DFT results

Calculations on a (001) film of V2W5 (about 14 Å thick ({310} on the underlying cubic axes)) with HSE06 hybrid DFT yield a near-Fermi-level density of states (DOS, window half-width ≈ 0.2 eV) of 0.492 states/eV per atom. With DFT-LDA, we obtain for Al2Au2Y(100) surface (space group I4/mmm) (10.2 Å thick layer) (remark: doubtful) a near-Fermi-level density of states (DOS, window half-width ≈ 0.2 eV) of 0.602 states/eV per atom. Calculations on the (110) face of dimolybdenum carbide (Mo2C) (space group Pnnm) (10.4 Å thick layer) with N12 yield a near-Fermi-level density of states (DOS, window half-width ≈ 0.2 eV) of 0.665 states/eV per atom. With r2SCAN+rVV10, we obtain for Ni2SeTe2(001) surface (space group P-1) (19.9 Å thick layer) a near-Fermi-level density of states (DOS, window half-width ≈ 0.2 eV) of 0.649 states/eV per atom. With HSE06 hybrid DFT, we obtain for AlCaMgZn2 (space group I-4m2) a near-Fermi-level density of states (DOS, window half-width ≈ 0.2 eV) of 0.425 states/eV per atom. Calculations on Al3Cu3Ir2(11-20) surface (space group P3m1) (10.4 Å thick layer) with HISS yield a near-Fermi-level density of states (DOS, window half-width ≈ 0.2 eV) of 0.313 states/eV per atom. With DFT (PBEsol), we obtain for Ba3Ca2Sr(110) surface (space group P4/mmm) (13.2 Å thick layer) a near-Fermi-level density of states (DOS, window half-width ≈ 0.2 eV) of 1.582 states/eV per atom. With r2SCAN meta-GGA, we obtain for Au5In (space group P2/m) a near-Fermi-level density of states (DOS, window half-width ≈ 0.2 eV) of 0.284 states/eV per atom. With DFT (PBEsol), we obtain for the (110) surface of MnPd2Sn (space group Fm-3m) (6.7 Å film) a near-Fermi-level density of states (DOS, window half-width ≈ 0.2 eV) of 0.464 states/eV per atom and a max. atomic spin moment ms of 4.190 Bohr magnetons. With v2-sregTM, we obtain for FrTe2V(001) surface (space group C2/c) (11.3 Å thick layer) (remark: doubtful: the cell's symmetry or starting geometry may have kept it from a lower structure) a near-Fermi-level density of states (DOS, window half-width ≈ 0.2 eV) of 0.374 states/eV per atom and a spin polarization around the Fermi energy of 99.97 %. Calculations on SnTe4Zr (space group P2/m) with r2SCAN+D3(BJ)-ATM (remark: doubtful) yield a near-Fermi-level density of states (DOS, window half-width ≈ 0.2 eV) of 0.338 states/eV per atom. With DFT (PBEsol), we obtain for CoNi3Pt(11-20) surface (space group R3m) (7.7 Å thick layer) a near-Fermi-level density of states (DOS, window half-width ≈ 0.2 eV) of 1.482 states/eV per atom, a spin polarization around the Fermi energy of -72.72 % and a max. atomic spin moment ms of 1.960 Bohr magnetons. Calculations on CaGe2NiSi(100) surface (space group I4mm) (4.2 Å thick layer) with HSE06 hybrid DFT yield a near-Fermi-level density of states (DOS, window half-width ≈ 0.2 eV) of 0.462 states/eV per atom. Calculations on Cu2La3Sn2 (space group Immm) with HSE06 hybrid DFT yield a near-Fermi-level density of states (DOS, window half-width ≈ 0.2 eV) of 0.490 states/eV per atom, a spin polarization around the Fermi energy of 49.89 % and a max. atomic spin moment ms of 0.160 Bohr magnetons. Calculations on Ba5Ca (space group Amm2) with r2SCAN meta-GGA yield a near-Fermi-level density of states (DOS, window half-width ≈ 0.2 eV) of 1.458 states/eV per atom. Calculations on La4ZnAl2 (space group R-3m) with HSE06 hybrid DFT yield a near-Fermi-level density of states (DOS, window half-width ≈ 0.2 eV) of 0.805 states/eV per atom. With r2SCAN meta-GGA, we obtain for BaCaSr4(110) surface (space group P4/mmm) (13.3 Å thick layer) a near-Fermi-level density of states (DOS, window half-width ≈ 0.2 eV) of 1.384 states/eV per atom. With HSE06 hybrid DFT, we obtain for the (100) surface of PtPb2 (space group I4/mcm) (13.9 Å film) a near-Fermi-level density of states (DOS, window half-width ≈ 0.2 eV) of 0.386 states/eV per atom. With r2SCAN+SOC, we obtain for BLa2Pd6(0001) surface (space group R-3m) (20.5 Å thick layer) a near-Fermi-level density of states (DOS, window half-width ≈ 0.2 eV) of 0.326 states/eV per atom. Calculations on Ag3Cu(0001) surface (space group P6_3/mmc) (9.1 Å thick layer) with r2SCAN meta-GGA yield a near-Fermi-level density of states (DOS, window half-width ≈ 0.2 eV) of 0.193 states/eV per atom. With SOGGA, we obtain for the (100) surface of Ru2AlP (space group Cmcm) (6.1 Å film) (remark: doubtful) a near-Fermi-level density of states (DOS, window half-width ≈ 0.2 eV) of 0.686 states/eV per atom. Calculations on Ba6NiPt(10-10) surface (space group P-31c) (13.2 Å thick layer) with DFT (PBEsol) yield a near-Fermi-level density of states (DOS, window half-width ≈ 0.2 eV) of 0.858 states/eV per atom. Calculations on AlNi8(001) surface (space group I4/mmm) (3.5 Å thick layer) with DFT-LDA yield a near-Fermi-level density of states (DOS, window half-width ≈ 0.2 eV) of 1.826 states/eV per atom, a spin polarization around the Fermi energy of -65.64 % and a max. atomic spin moment ms of 0.500 Bohr magnetons. With DFT (PBEsol), we obtain for the (10-10) surface of Ba2RhNi2 (space group R-3m) (3.7 Å film) (remark: doubtful: a label or description may not fit the structure that was computed) a near-Fermi-level density of states (DOS, window half-width ≈ 0.2 eV) of 1.166 states/eV per atom, a spin polarization around the Fermi energy of -17.43 % and a max. atomic spin moment ms of 0.420 Bohr magnetons. Calculations on a slab cut parallel to the (0001) plane of Mo2Ta5 (around 13 Å thick, {111} surface in the parent cubic setting, substitutional V on the outermost Ta sites) with MS0 yield a near-Fermi-level density of states (DOS, window half-width ≈ 0.2 eV) of 0.920 states/eV per atom, a spin polarization around the Fermi energy of 12.47 % and a max. atomic spin moment ms of 2.047 Bohr magnetons. Calculations on Au2In2Sn (space group P-3m1) with DFT-LDA yield a near-Fermi-level density of states (DOS, window half-width ≈ 0.2 eV) of 0.385 states/eV per atom. With mBEEF, we obtain for the (110) surface of TiPt2Zn2 (space group C2/m) (9.8 Å film) a near-Fermi-level density of states (DOS, window half-width ≈ 0.2 eV) of 0.642 states/eV per atom. With DFT (PBEsol), we obtain for Al2Cu2Pt (space group P3m1) a near-Fermi-level density of states (DOS, window half-width ≈ 0.2 eV) of 0.317 states/eV per atom, a Hill shear modulus of 57.17 GPa, a VRH Young's modulus of 150.9 GPa, an elastic stiffness c11 of 217.7 GPa, an elastic stiffness c12 of 111.7 GPa and an elastic stiffness c13 of 77.46 GPa. With DFT-LDA, we obtain for Ge2STe2 (space group Cmc2_1) a near-Fermi-level density of states (DOS, window half-width ≈ 0.2 eV) of 0.403 states/eV per atom. With DFT (PBEsol), we obtain for the (100) surface of ErPd2Si2 (space group I4/mmm) (8.2 Å film) a near-Fermi-level density of states (DOS, window half-width ≈ 0.2 eV) of 1.823 states/eV per atom, a spin polarization around the Fermi energy of -68.34 % and a max. atomic spin moment ms of 2.535 Bohr magnetons. Calculations on Cu3Ir2(10-11) surface (space group R-3m) (6.9 Å thick layer) with HSE06 hybrid DFT yield a near-Fermi-level density of states (DOS, window half-width ≈ 0.2 eV) of 0.424 states/eV per atom. With BLYP, we obtain for MnSb2Sr(100) surface (space group P4/nmm) (8.7 Å thick layer) (remark: not the ground state) a near-Fermi-level density of states (DOS, window half-width ≈ 0.2 eV) of 0.677 states/eV per atom, a spin polarization around the Fermi energy of 6.28 % and a max. atomic spin moment ms of 3.046 Bohr magnetons.